DFT results

alpha-quartz SiO₂, S_O-Al_Si complex, charge +2, spin 1/2, about C1 symmetry, nucleus: Al with 4 O at 1.66 to 1.92 Å and 1 Si at 2.62 Å, part of the defect, 3.57 Å from the atom with the most spin by r2SCAN on HSE06 geometries (remark: the isotropic part lacks core polarization) -> ²⁷Al isotropic hyperfine coupling constant -1.54 MHz, b(²⁷Al) = (A∥ − A_iso)/2 0.50 MHz
dissociation of adsorbed TaNI₃ into adsorbed TaI₃ and adsorbed N on the N-terminated (101̄1) surface of ε-TaN by harmonic transition-state theory on rev-vdW-DF2 (remark: this method missed its lab check on barriers) -> log10 of the forward rate constant in s⁻¹ at 200 °C -16.2, log10 of the forward rate constant in s⁻¹ at 300 °C -11.2, log10 of the forward rate constant in s⁻¹ at 400 °C -7.6, log10 kb (s⁻¹ per site, unit coverages) at 300 °C -6.4
amorphous In-Ga-Zn oxide (In:Ga:Zn = 2:1:3), In atom (bonded to 6 O at 2.11 to 2.24 Å), defect-free, quenched sample 4 by HSE06 on r2SCAN geometries (remark: such values missed their lab check, which had only other elements; a learned potential made the glass) -> ¹¹⁵In NQCC (C_Q) -155 MHz
bare amorphous Al2O3, Cl atom (bonded to Zr; 1.7 Å above the adsorbate-free surface's top heavy atom) of intact adsorbed ZrCl4, coverage 0.90 per nm² by r2SCAN on r2SCAN+rVV10 geometries (remark: one small patch, and a learned potential made the glass; at best metastable, as a reacted form is lower) -> ground-state Bader charge of Cl -0.60 e, final-state partial charge on Cl from Bader analysis, including the charge of the core hole 0.08 e, gain in QTAIM electron population of the adsorbate due to the core hole (exaggerates the charge transfer) 0.15
monoclinic HfO₂ (P2₁/c, No. 14), Ti_Hf-S_O complex, charge -1, spin 1/2, on the O site with 3 Hf at a mean 2.08 Å, about C1 symmetry, nucleus: Ti with 5 O at 1.91 to 2.20 Å and 1 S at 2.31 Å, part of the defect and with the most spin by PBEsol on HSE06 geometries (remark: not checked against measurements) -> quadrupole coupling constant eQV_zz/h for titanium-47 41.6 MHz
GaN, Clᵢ, charge +1, no free-carrier scattering, 1e20 defects/cm³ by PBEsol (partly with r2SCAN force constants) + T-matrix and Boltzmann transport (remark: the same calculation in r2SCAN missed its lab check on dopants that give free carriers; the defect's scattering is probably a little low) -> mean phonon-defect scattering rate at 1 THz (force-constant perturbation only) 1.1 ns⁻¹, mean phonon-defect scattering rate at 1.5 THz (force-constant perturbation only) 10 ns⁻¹, mean phonon-defect scattering rate at 2 THz (force-constant perturbation only) 88 ns⁻¹, mean phonon-defect scattering rate at 3 THz (force-constant perturbation only) 49 ns⁻¹, mean phonon-defect scattering rate at 4 THz (force-constant perturbation only) 84 ns⁻¹, mean phonon-defect scattering rate at 6 THz (force-constant perturbation only) 80 ns⁻¹
surface reaction Si₂H₆* → SiH₃SiH₂* + H* over PtSi(011), Si-terminated, axes b < a < c, with a preadsorbed F density of 5.1 per nm², 1.58 nm² cell by optB88-vdW//rev-vdW-DF2 (remark: the same calculation in rev-vdW-DF2 missed its lab check on clean surfaces' barriers; it may split as it lands) -> energy barrier for the surface reaction from the adsorbed initial state 0.44 eV
amorphous InGaO_x (In/Ga = 2/1), O atom (bonded to 3 In; 3.15 Å from the defect) at an O vacancy holding one H (charge -1; as H on metal; the missing O was bonded to 2 In and 1 Ga; nearest metals Ga at 1.9 Å, In at 2.1 Å, In at 2.3 Å, In at 3.2 Å and Ga at 3.3 Å) by LAK on r2SCAN geometries (remark: such values missed their lab check; a learned potential made the glass; metals trap two of the electrons, and in HSE06 such forms are almost never as stable as charge +1) -> electric quadrupole coupling constant C_Q of the O-17 nucleus 3.01 MHz
vacant O site near the amorphous HfO₂/monolayer WS₂ interface, 1.1 Å into the amorphous HfO2 from interface 1 by HISS (remark: one site in one model; shallow levels aren't counted; the defect moves or rebonds away from this site; a lower structure may be missing) -> energetically favoured defect charge q throughout the energy gap of single-layer WS₂ 2 e
a regular Hf-O bond near the interface of HfO2/nitrided SiO2 on Si(001), 1.1 Å into the amorphous SiO2 from interface 2, the first interface of SiO2 with HfO2, total charge 0, reaction: Hf-O + HF → Hf-F + H-O by r2SCAN (remark: one path at one site in one model; may include a change elsewhere in the stack; no saddle lies above both ends; not checked against measurements) -> barrier for the forward reaction 1.70 eV
CoAl (Pm3̄m, No. 221), in biaxial tension in (100), equal strains in the plane, free along its normal by r2SCAN -> biaxial elastic modulus M at small strain 383 GPa
a-InGaZnO₄ (cooling rate 3 K/ps), Ga atom (bonded to 4 O; 2.32 Å from the defect) at an O vacancy holding two H (charge 0; as two H on metals; the missing O was bonded to 2 In and 2 Zn; nearest metals In at 2.0 Å, Zn at 2.0 Å, Zn at 2.2 Å, In at 2.7 Å and Ga at 3.3 Å) by HSE06 on r2SCAN geometries (remark: such values missed their lab check; a learned potential made the glass) -> ⁷¹Ga quadrupole coupling C_Q (eQV_zz/h) -14.3 MHz